Simulation summary

Formula; Symmetry; Case; Functional; Remark; Result
ScAcO3; R-3c; -; DD-r2SCANH with spin-orbit coupling; -; calculated VBM–CBM gap 6.6 eV
AlGa3Pt4; R3; -; r2SCAN; -; ΔEf -0.8 eV atom⁻¹
MoTa2S6; P-62m; -; r2SCAN with spin-orbit coupling; -; average spin splitting at the Fermi level (r2SCAN) 39 meV
Y2Li2S3; R-3m; wavelength: 633, thickness: 10; PBEsol, from the optical spectrum; -; plasma frequency of the conduction electrons 3.27 eV
BaAlSn; P-6m2; -; r2SCAN; -; atomic volume 33 Å³/atom
In4GeSiS4; P-3m1; -; HSE06; -; calculated VBM–CBM gap 1.3 eV
CoLi2O3; Immm; -; r2SCAN+U; -; "maximum local moment m_max 1.42 μB; volume magnetization μ0M 0.00 T; magnitude of the spin polarisation of the Fermi-level density of states 0.0 %; magnetic energy difference ΔE = E_other − EFM (lowest-energy other order) -16 meV per magnetic atom"
Be2MgBr6; C2/m; -; rev-vdW-DF2; -; ΔEf -1.1 eV atom⁻¹
WFeP2; P63/mmc; -; r2SCAN; -; net magnetic moment μ 0.0 μB/atom
BaNdO(BO3); P-6m2; -; r2SCAN; 4f moments left out; net magnetic moment μ 0.0 μB/atom
Zn3Pd2Y; P6/mmm; -; r2SCAN; -; "D_calc 8.14 g/cc; energy above the lowest-energy combination of other phases -50 meV/atom; crystal binding energy relative to isolated atoms 3.45 eV atom⁻¹; N(EF) 0.51 per eV per atom"
Sn2RbF5; Fmm2; -; r2SCAN+rVV10; -; net magnetic moment μ 0.0 μB/atom
NbCu2NaS4; P-42m; -; DD-r2SCANH with spin-orbit coupling; -; DD-r²SCANH direct–fundamental gap difference Eg,dir − Eg 0.23 eV
RuLaGe; P4/nmm; -; PBEsol; -; "logarithmic average phonon frequency ω_log 11.7 meV; intrinsic London penetration depth 73 nm; ξ_clean 365 nm; λ⟨ω²⟩ 110 meV²"
BeB2S4; I-42m; -; r2SCAN; -; atomic volume 14 Å³/atom
AlO(OH) (aluminum oxide hydroxide); Pmn2_1; -; PBEsol; -; "energy gain from the polar distortion 2.6 meV/atom; polarisation switching energy barrier Eb 2.6 meV/atom"